DFT results

Crystal, Space group, Theory, Average volume per atom [Å³ per atom]
Ni2CuO4, Fd-3m, r²SCAN, 9.5
CaRbAs, P4/nmm, r²SCAN, 35.1
NdBaON, P2_1/c, GGA-PBE, 22.4
Mg5Sb2Te2, F-43m, r²SCAN, 31.8